DFT results

Neutral Ga_Fe in Mn₆FeGaN₂ (manganese iron gallium nitride) [Fm3̄m, cubic] (pure-element reservoirs, 40-atom supercell) was studied in DFT (PBEsol) (remark: doubtful), where its defect formation energy equals -1.18 eV. Neutral Nb_W in NbW intermetallic [P4/nmm, tetragonal] (32-atom supercell, W-rich conditions) was studied in r²SCAN+SOC (remark: doubtful: it includes the strain energy of another functional's geometry), where its defect formation energy equals 0.14 eV. Within PET-OMat-S (machine-learned potential), neutral Ni_Al in NiAgAl₂ intermetallic [P4/mmm, tetragonal] (pure-element reservoirs, 32-atom supercell) is found to have a defect formation energy of 0.14 eV. Within r²SCAN+rVV10, neutral Seᵢ in TiMo₃Se₅Te₃ [P1, triclinic] (pure-element reservoirs, 24-atom supercell) is found to have a defect formation energy of 1.71 eV. Within PET-MAD-S 1.6 (machine-learned potential), a neutral Si vacancy (site 2 of 3) in La2Rh3AlSi4 [P-4m2] (30-atom cell, from the pure elements) is found to have a defect formation energy of 1.62 eV. Neutral V_O (site 2 of 3) in La₂ScFeO₆ (lanthanum scandium iron oxide) [P1̄, triclinic] (pure-element reservoirs, 30-atom supercell) was studied in r²SCAN+rVV10 (remark: not the ground state; doubtful: it includes the strain energy of another functional's geometry), where its defect formation energy equals 5.40 eV. Within DFT (PBEsol), neutral Ge_Ni (4-fold site) in La₂Ni₃GaGe₄ (lanthanum nickel gallium germanide) [P4̄m2, tetragonal] (pure-element reservoirs, 30-atom supercell) is found to have a defect formation energy of 0.55 eV. Within BEEF-vdW, neutral Srᵢ in SrRhO₆At [P312, trigonal] (pure-element reservoirs, 27-atom supercell) is found to have a defect formation energy of -2.94 eV. A neutral Rb vacancy in RbH [Pm-3m] (32-atom cell, Rb-rich) was studied in PET-OMat-S (machine-learned potential), where its defect formation energy equals 0.95 eV. Neutral Hᵢ in MgCdZn₄Te₆ (magnesium cadmium zinc telluride) [P1, triclinic] (pure-element reservoirs, 36-atom supercell) was studied in DFT (r2SCAN), where its defect formation energy equals 2.18 eV. Within DFT (PBEsol), neutral Oᵢ in Ti₂Rh₆B (titanium rhodium boride) [Fm3̄m, cubic] (pure-element reservoirs, 36-atom supercell) is found to have a defect formation energy of -0.10 eV. Neutral Co_Ni in Co₂PtNi intermetallic [P4/mmm, tetragonal] (pure-element reservoirs, 32-atom supercell) was studied in DFT (PBEsol), where its defect formation energy equals 0.07 eV. Neutral V_Zn in ZnTa₂N₄ (zinc tantalum nitride) [Fd3̄m, cubic] (pure-element reservoirs, 28-atom supercell) was studied in vdW-DF-cx (remark: doubtful: it includes the strain energy of another functional's geometry), where its defect formation energy equals 4.69 eV. Neutral Si_Sn (site 1 of 2) in Sn₂Si₅Ge₇ [P1, triclinic] (pure-element reservoirs, 28-atom supercell) was studied in hybrid DFT (HSE06) (remark: doubtful: it includes the strain energy of another functional's geometry), where its defect formation energy equals -0.13 eV. Within GAM, neutral V_Y in Y₂Pd₆B (yttrium palladium boride) [P4/mmm, tetragonal] (pure-element reservoirs, 36-atom supercell) (remark: doubtful: it includes the strain energy of another functional's geometry) is found to have a defect formation energy of 2.45 eV. Within DFT (PBEsol), a neutral Cu vacancy (next to 4 Ag and 8 Cu) in Ag2Cu3 [P42/m] (30-atom cell, Ag-rich) is found to have a defect formation energy of 1.13 eV. Neutral Sc_V in ScZnVO₄ (scandium zinc vanadium oxide) [Imma, orthorhombic] (pure-element reservoirs, 28-atom supercell) was studied in DFT (r2SCAN) (remark: doubtful: the reference from which the result counts may be unsound), where its defect formation energy equals -2.88 eV. A neutral S interstitial in NbS2F2 [P-1] (30-atom cell, from the pure elements) was studied in DFT (LDA) (remark: doubtful: it includes the strain energy of another functional's geometry), where its defect formation energy equals 1.39 eV. Within DFT (PBEsol), neutral V_Ni (next to 5 Ge, 4 Ni and 4 Pd) in Pd₃Ni₅Ge₄ (palladium nickel germanide) [Pm, monoclinic] (pure-element reservoirs, 24-atom supercell) is found to have a defect formation energy of 0.77 eV. Within PET-OMat-S (machine-learned potential), a neutral Co vacancy (next to 3 Ag, 6 Co and 3 Cu) in Co2Ag2Cu [R3m] (35-atom cell, from the pure elements) is found to have a defect formation energy of 0.66 eV. Within rev-vdW-DF2, neutral V_Lu in LuB₂C [Pbam, orthorhombic] (pure-element reservoirs, 32-atom supercell) (remark: doubtful: it includes the strain energy of another functional's geometry) is found to have a defect formation energy of 4.24 eV. Within hybrid DFT (HSE06), neutral Sc_Pd (site 3 of 3) in Ba₂ScPd₄Sn₃ intermetallic [P4̄m2, tetragonal] (pure-element reservoirs, 30-atom supercell) (remark: doubtful: it includes the strain energy of another functional's geometry) is found to have a defect formation energy of 2.24 eV. Within DFT (r2SCAN), a neutral Nb-on-Ta antisite in TaNb3V2C3 [P3m1] (36-atom cell, from the pure elements) is found to have a defect formation energy of 0.18 eV. Within AM05, a neutral O vacancy in Ti4C3O [Cmmm] (32-atom cell, from the pure elements) (remark: doubtful: it includes the strain energy of another functional's geometry) is found to have a defect formation energy of 4.70 eV. Neutral Ca_Mg in Ca₅Mg intermetallic [P6̄2m, hexagonal] (36-atom supercell, Ca-rich conditions) was studied in PET-OMat-S (machine-learned potential), where its defect formation energy equals 0.13 eV. Within PET-OMat-S (machine-learned potential), neutral Pd_Ga (5-fold site) in Y₂Pd₄Ga₃Ge (yttrium palladium gallium germanide) [P4̄m2, tetragonal] (pure-element reservoirs, 30-atom supercell) is found to have a defect formation energy of 0.93 eV. Within DFT (r2SCAN), neutral V_S (next to 1 Be, 1 Cd and 2 Zn) in Be₂Cd₂Zn₃S₇ (beryllium cadmium zinc sulfide) [Cm, monoclinic] (pure-element reservoirs, 42-atom supercell) is found to have a defect formation energy of 3.63 eV. Within r²SCAN+D4+SOC, neutral Al_In (site 4 of 4) in ordered In₀.₈Al₀.₂P₀.₂Sb₀.₈ [Cm, monoclinic] (pure-element reservoirs, 30-atom supercell) (remark: doubtful: it includes the strain energy of another functional's geometry) is found to have a defect formation energy of -0.03 eV. Within vdW-DF, neutral V_Pt in PtPd₃In₄ intermetallic [R3, rhombohedral] (pure-element reservoirs, 32-atom supercell) (remark: doubtful: it includes the strain energy of another functional's geometry) is found to have a defect formation energy of 0.63 eV. Within LAK, neutral V_Zn in MgBeZn₂O₄ (magnesium beryllium zinc oxide) [I4̄2m, tetragonal] (pure-element reservoirs, 40-atom supercell) (remark: doubtful: it includes the strain energy of another functional's geometry) is found to have a defect formation energy of 6.05 eV. Neutral V_Zr in a sheet of Zr₂TaS₆ (zirconium tantalum sulfide) (pure-element reservoirs, 27-atom supercell) was studied in r²SCAN+SOC (remark: doubtful: it includes the strain energy of another functional's geometry), where its defect formation energy equals 6.36 eV. A neutral Ge vacancy in Sc2RhGeSi [C2/m] (30-atom cell, from the pure elements) was studied in hybrid DFT (HSE06) (remark: doubtful: it includes the strain energy of another functional's geometry), where its defect formation energy equals 3.19 eV.